Computed values

- amorphous In-Ga oxide (In:Ga = 1:5), Ga atom (bonded to 4 O; 3.29 Å from the defect) at an O vacancy holding one H (charge +1; as H on metal; the missing O was bonded to 1 In and 2 Ga; nearest metals Ga at 1.6 Å, Ga at 2.0 Å, In at 2.5 Å, Ga at 3.3 Å and Ga at 3.6 Å): r2SCAN (remark: such values missed their lab check; a learned potential made the glass) nuclear quadrupole coupling constant C_Q of ⁷¹Ga -19.6 MHz, EFG tensor asymmetry 0.44
- InGaZnO$_4$ (amorphous, surface OH: 6.9 nm⁻²), band of the bend of OH bonded to In and Zn (mixed with the Ga-O stretch of O bonded to Ga and Si; the lower in wavenumber of 2 such; one mode per cell) at the reacting site after the step O-H* + O-SiH2(NHtBu)* → (O)2SiH2* + tBuNH2 (earlier: SiH2(NHtBu)2 binds at O-H and loses NHtBu as tBuNH2), in-plane cell area of 1.2 nm²: rev-vdW-DF2 (remark: such values missed their lab check in r2SCAN+rVV10; one small patch, and a learned potential made the glass; the product may have lower forms; less sure, as it couples to atoms that were held) ω$_{harm}$ 591 cm⁻¹
- thermal ALD of Ni on Ni(111) from Ni(Me-amd)2, then Al(CH3)3, doses: 10 Pa for 2 s then 100 Pa for 10 s, with 5 s purges, Me-amd: N,N'-dimethylacetamidinate: a mean-field microkinetic model on rev-vdW-DF2 (worse than guessing on published processes) (remark: this model missed its lab check; the model has no sink for the precursor's carbon, so any that stays limits growth; the cycles deposit an excess of the co-reactant's metal, with solid C favoured; the co-reactant alone keeps depositing its own metal) net Ni loading per cycle at T = 300 °C 0.00 atoms/nm², net Ni loading per cycle at T = 400 °C 0.00 atoms/nm²
- β-Si3N4(0001) with 6.0 F and 6.0 NH per nm², ligand transfer F* + In(CH3)3 → CH3* + InF(CH3)2, which hands CH3 to a top Si atom (originally bonded to 3 N and 1 F), 1.50 nm² cell: RPBE//r²SCAN+rVV10 (remark: r2SCAN+rVV10 missed its lab check on barriers; a higher saddle may lie on the way) intrinsic activation energy (relative to the adsorbed reactant) 2.25 eV, E$_{TS}$ − E$_{separated}$ reactants 2.45 eV, reverse barrier height referenced to the adsorbed products 1.90 eV, overall barrier including desorption (largest rise from any state to a later one) 2.45 eV
- Ir(111) (clean surface), C atom (bonded to 3 H and N; C-N 1.44 Å) of intact adsorbed Al(NMe2)3, surface concentration Γ = 0.98 nm⁻²: r²SCAN on r²SCAN+rVV10 geometries ground-state q$_{Bader}$(C) 0.41 e, final-state partial charge on C from Bader analysis, including the charge of the core hole -0.74 e, change in adsorbate Bader electron population from the ground state to the core-hole state (overestimates electron transfer) 0.45
- SiHCl$_3$ adsorption on fluorinated bixbyite In$_2$O$_3$(111), bridging F coverage 3.4 nm⁻², undissociated, 0.56 molecules/nm²: r²SCAN+rVV10 (remark: at best metastable, as a reacted form is lower in r2SCAN+rVV10) shortest adsorbate–surface Cl–In distance 2.81 Å, shortest adsorbate–surface H–In distance 1.93 Å, shortest adsorbate–surface Si–O distance 1.69 Å, maximum change in Si–Cl bond length upon adsorption 0.165 Å, maximum change in Si–H bond length upon adsorption 0.156 Å
- gaseous HfHCl2, name: dichlorohydridohafnium: binary-encounter-Bethe (BEB) theory on G0W0 levels//ωB97X-D3(BJ) (remark: not checked against measurements) total EI cross section (50 eV) 11.7 Å², total EI cross section (70 eV) 12.0 Å², total EI cross section (100 eV) 11.4 Å², total EI cross section (200 eV) 8.69 Å², total EI cross section (500 eV) 4.96 Å², total EI cross section (1000 eV) 2.97 Å²
- amorphous oxide of Ga and Zn in the atomic ratio 5:1, O atom (neighbours Ga at 1.83 Å (which has 4 O), Ga at 1.93 Å (4 O), Ga at 2.13 Å (5 O), Zn at 2.24 Å (4 O)), non-defective cell, melt-quench realization 1, spectrum broadened by 1 eV, photon energies calibrated using the experimental ZnO peak: r²SCAN with a full core hole (remark: such values missed their lab check; a learned potential made the glass) oxygen K-edge XAS onset (0.25 Mb cross-section threshold) 532.88 eV, center of mass of the O K-edge XAS spectrum between 528 and 548 eV 538.76 eV, O K-edge XANES peak energy (peak 1 of 3) 534.7 eV, O K-edge photoabsorption peak location (no. 2 of 3) 538.3 eV, energy of the 3rd of 3 peaks in the O K-edge XAS spectrum 544.4 eV
- bare rutile GeO2(110), etch step PF3(g) → F (on 1 Ge) + PF2 (on 1 O) (PF3 breaking its P-F bond), 1.07 nm² cell: HSE06-D3(BJ)//r²SCAN+rVV10 (remark: sensitive to the slab's thickness) calculated electronic gap of the starting thin slab model, counting surface states 3.49 eV, E$_{HOMO}$ − E$_{vac}$ of the slab before reaction -9.17 eV, E$_{LUMO}$ (slab, before reaction, vs. vacuum) -5.68 eV, calculated band gap of the thin slab at the transition state, including surface states 3.52 eV, calculated electronic gap of the thin slab model with surface-bound products, counting surface states 3.30 eV
- pristine (010) facet of β-phase Ga$_2$O$_3$, surface Ga atom (bonded to H and 3 O; 0.1 Å above the adsorbate-free surface's top heavy atom) beside reacted H2 (split into H (on Ga) and H (on O)), surface concentration Γ = 0.73 nm⁻²: PBEsol ΔSCF on r²SCAN+rVV10 geometries (remark: its lab check passed, but had no case like this; the surface is metastable, as it has a lower form; its calibration, in a metal, may not carry over; other products may be lower) Ga 2p3/2 binding energy (referenced to the vacuum level of the adsorbate-free surface, calibrated to one measured line) 1122.25 eV
- monoclinic (P21/c) ZrO2 with Y on 12.5% of the cation sites and compensating vacancies on 3.12% of the O sites, clamped to the polar phase's (001) plane at -2% biaxial strain, in its own lowest orientation, one quasi-random Zr28Y4O62 cell: r²SCAN+rVV10 ⟨Z*⟩ of Y 3.97 e, ⟨Z*⟩ of Zr 5.24 e, ⟨Z*⟩ of O -2.62 e
- silicon (100)-(2×1) surface with one NH$_2$ group and one hydrogen atom per dimer and the groups lined up on one side of the row, band of the rock of NH2 bonded to Si (2 modes per cell) at the reacting site before the step N-H* + Hf(NEtMe)4 → N-Hf(NEtMe)3* + HNEtMe, in-plane cell area of 1.2 nm²: r²SCAN+rVV10 (remark: not checked against measurements) IR intensity per cell from the dynamic dipole normal to the surface 0.1 km/mol
- amorphous In-Ga-Zn-O (In:Ga:Zn = 1:1:4), O atom (neighbours Zn at 1.96 Å (which has 4 O), In at 2.06 Å (3 O), In at 2.06 Å (4 O); 4.24 Å from the defect) at an O vacancy holding one H (charge 0; as H on metal; the missing O was bonded to 1 Ga and 2 Zn; nearest metals Ga at 1.9 Å, Zn at 2.0 Å, Zn at 2.3 Å, In at 2.8 Å and Zn at 3.5 Å): r2SCAN (remark: a learned potential made the glass; it may ionize in a larger cell; this form is never the stable one in HSE06) site-projected s spin magnetisation (PAW sphere) 0.007 electrons, atomic p spin population (PAW sphere) 0.094 electrons
- metathesis reaction WH$_3$(O)Cl + BH$_3$ → WH$_4$(O) + BH$_2$Cl in the gas phase: PBE0-D3(BJ)//ωB97X-D3(BJ) (remark: not checked against measurements) ΔH of reaction at 298 K 93.4 kJ/mol
- monoclinic zirconium(IV) oxide, defect pair of a C-for-O substitution and a Hf-for-Zr substitution (CO–HfZr), charge +1, spin 1/2, on the O site with 3 Zr at a mean 2.09 Å, about C1 symmetry, nucleus: Zr with 7 O at 2.07 to 2.25 Å, 3.06 Å from the atom with the most spin: HSE06 (remark: the isotropic part is numerically unsure by about 3 MHz; the isotropic part lacks core polarization) ⁹¹Zr hyperfine interaction tensor eigenvalue closest to zero -3.82 MHz, A(⁹¹Zr) principal value (middle in magnitude) -4.55 MHz, zirconium-91 principal hyperfine coupling (largest in magnitude) -7.38 MHz
- free-standing Hf$_{0.5}$Zr$_{0.5}$O$_2$ slab (parent phase: tetragonal P42/nmc, orientation: (100), cation layers: 8), alternating Hf/Zr planes, coverage of 3 O_ads (peroxo) per 37 Å² per side, indexed to a 3.6 × 3.6 × 5.2 Å cell: r²SCAN+rVV10 (remark: not checked against measurements; it may have no barrier to the lower form; only metastable) Δd_1,2/d$_{bulk}$ (cation layers counted from the higher-vacuum-level face) -7.7 %, Δd_2,3/d$_{bulk}$ (cation layers counted from the higher-vacuum-level face) 5.3 %, Δd_3,4/d$_{bulk}$ (cation layers counted from the higher-vacuum-level face) 0.3 %, Δd_4,5/d$_{bulk}$ (cation layers counted from the higher-vacuum-level face) -1.2 %, Δd_5,6/d$_{bulk}$ (cation layers counted from the higher-vacuum-level face) 2.2 %, Δd_6,7/d$_{bulk}$ (cation layers counted from the higher-vacuum-level face) 1.2 %
- the reaction MoO2Cl2* → MoO2Cl* + Cl* on Mo(321) precovered with 16.2 B per nm², 1.11 nm² cell: rev-vdW-DF2 (remark: this method missed its lab check on clean surfaces' barriers; the barrier may be far too high, as the path may not begin at the reactant's lowest pose; the search may have missed a lower arrangement of the layer) apparent activation energy relative to the gas-phase reactant -2.76 eV
- zinc-blende GaAs (F-43m), interstitial C, net spin 2 μB at charge 0 and 1 μB at charge -1: DD-r²SCAN (remark: the spin is unsure; other motions may carry the capture; one vibration describes it poorly; such barriers missed their lab check, and real ones can be far lower) Marcus activation energy for hole capture by the defect in charge state -1 0.24 eV
- reaction Rh(MeCp)(chd)* → Rh(cyclo[C(CH2)CHCHCHCH])(chd)* + H* on Rh(100), chd: 1,3-cyclohexadiene: RPBE//rev-vdW-DF2 apparent activation energy relative to the gas-phase reactant 0.60 eV
- (001) surface of SnF$_4$, reaction Sn(THF)2* + 4 F* → Sn vacancy + SnF4(THF)2(g) at a top Sn atom (originally bonded to 6 F), surface area of 1.65 nm² per cell: ωB97M-V//r²SCAN+rVV10 (remark: not checked against measurements; a state may be metastable) energy cost of releasing the etch product from the surface into the gas phase 4.07 eV
- splitting of surface-bound SiH$_3$CH$_3$ into surface-bound SiH$_2$CH$_3$ and H on the Ni/Si-terminated (111) face of NiSi already carrying 6.9 adsorbed chlorine atoms per square nanometer, in-plane cell area 1.16 nm²: r²SCAN+rVV10//rev-vdW-DF2 (remark: the same calculation in rev-vdW-DF2 missed its lab check on clean surfaces' barriers; the saddle has no imaginary mode on a rigid slab; the surface itself rearranges; any barrier to entering the layer is left out) apparent activation energy relative to the gas-phase reactant -0.39 eV
- HF attack on a Si(GeH$_3$)(OH)$_2$-GeH$_3$ cluster representing SiGe with Si–Ge bond rupture in aqueous medium, associative attack at 1 molar etchant, with 4 more water molecules included explicitly: PBE0-D3(BJ)/SMD//B3LYP-D4 (remark: this method missed its lab check; in ωB97M-V/SMD it lies below a neighboring minimum, so is no barrier from that side) Gibbs free energy of TS3 (H transfer) relative to the separated reactants at 25 °C 33.0 kJ/mol
- bare GaN(10-10), Cl atom (bonded to Al, and to Ga of the surface) of intact adsorbed AlMe2Cl, coverage 1.01 per nm²: r²SCAN ΔSCF on r²SCAN+rVV10 geometries (remark: its lab check passed, but had no case like this; at best metastable, as a reacted form is lower) Cl 2p3/2 binding energy (referenced to the vacuum level of the adsorbate-free surface, calibrated to one measured line) 204.39 eV
- the first transition state in the aqueous oxidation of the Si-Si bond of SiF3-SiH2BH3⁻ (a cluster model of boron-doped silicon) by H2O2, 3 further explicit waters, etchant at 1 mol/L, multistep oxidation; at this point: Si-O forms and H transfer: B3LYP-D4/C-PCM r(Si–Si_leaving) 2.355 Å, abs(ν$_{imag}$) 460 cm⁻¹, d(Si–O) of the forming bond 1.972 Å, entering group–reaction centre–leaving group angle 94 °
- clausthalite (lead monoselenide), Sn-for-Se substitution (SnSe): r²SCAN+rVV10 (remark: a lower state may be missing; the spin is unsure) number of unpaired electrons in the -1 charge state 1, number of unpaired electrons in the -2 charge state 0.0, local magnetic moment on the Sn atom in charge state -1, within its PAW sphere 0.16 Bohr magnetons
- Si3Ge (P-4m2) with Al on 0.521% of the Si sites (1.9×10²⁰ cm⁻³), ordered alloy, periodic array of neutral dopants, site beside 2 Si and 2 Ge, at the undoped r2SCAN lattice, site symmetry mm2, no spin-orbit coupling: r2SCAN (remark: not checked against measurements; another form is close in energy, and other methods may prefer it) Fermi velocity relative to that of the undoped band, corrected for supercell zone folding 0.98, Fermi-surface spectral weight of the unfolded band 82 %, Al contribution to the band at the Fermi level 1.5 %, fraction of the band on the replaced host atom prior to doping, at the Fermi surface 0.3 %
- TiN(001)/a-Al$_2$O$_3$/TiN(001) MIM structure, O atom (bonded to 3 Al at 1.73 to 1.82 Å; 2.6 Å from the defect's centre; 3.7 Å into the amorphous Al2O3 from the electrode's outer plane) at N on O's site (2.1 Å into the amorphous Al2O3 from the electrode's outer plane) in a stack: LAK ΔSCF on r²SCAN geometries (remark: atoms' shifts narrowly missed their lab check; one small model of the interface; the stack has a lower, rebuilt form; the shift's zero is unsure by a few tenths of an eV) O 1s CLS vs. the mean BE 3–5.5 Å from the metal in defect-free a-Al$_2$O$_3$ -0.39 eV
- bond-breaking step CH$_3$OH* → CH$_2$OH* + hydrogen adatom on ruthenium (0001) with a preadsorbed CO density of 5.9 nm⁻², in-plane cell area 1.02 nm²: optB88-vdW//rev-vdW-DF2 (remark: the same calculation in rev-vdW-DF2 missed its lab check on clean surfaces' barriers; any barrier to entering the layer is left out) apparent activation energy relative to the gas-phase reactant -0.16 eV
- wurtzite Al0.75Sc0.25N with Si on 6.25% of the cation sites and compensating vacancies on 2.08% of the cation sites, (0001) film at +1% biaxial strain, one quasi-random Al32Sc12Si3N48 cell, uniform polarization reversal through the layered hexagonal structure: PBEsol (remark: the same calculation in r2SCAN+rVV10 missed its lab check; real films switch at far lower fields) theoretical intrinsic coercivity from the steepest slope of the polarization-reversal path, forward 19.5 MV/cm, theoretical intrinsic coercivity from the steepest slope of the polarization-reversal path, backward 20.1 MV/cm
- columbium (Im$\bar{3}$m), interstitial-interstitial H–N complex, pair at 2.58 Å in a cell of 108 lattice sites, bridged by 2 host atoms, 4 Nb in the first shell of H, 6 in that of N: r2SCAN (remark: not checked against measurements; the interaction reaches far, so further shells and periodic images may matter) pair binding energy (positive when binding is favorable) -0.106 eV
- the reaction cyclo[CH2CH2CH2CH2CH]* → cyclo[CH2CH2CH2CHCH]* + H* on Pt(111): harmonic transition-state theory on RPBE//rev-vdW-DF2 log₁₀ of the forward rate constant k$_f$ (s⁻¹) at 200 °C 7.2, log₁₀ of the forward rate constant k$_f$ (s⁻¹) at 300 °C 8.2, log₁₀ of the forward rate constant k$_f$ (s⁻¹) at 400 °C 8.9, log10 of the backward rate constant in site⁻¹ s⁻¹ at 300 °C and unit coverages 5.5
- K-doped, O-deficient tetragonal ZrO$_2$ (P42/nmc) with K on 6.25% of cation sites and compensating vacancies on 4.69% of O sites, unstressed, disorder represented by a single Zr$_{30}$K$_2$O$_{61}$ quasirandom cell: LDA (remark: the same calculation in r2SCAN+rVV10 missed its lab check; a more distorted form of the stress-free polar phase is lower; the tetragonal cell is distorted, and is tetragonal only on average; nearer to cubic than to tetragonal) E − E_Pca2_1 -72.1 meV per formula unit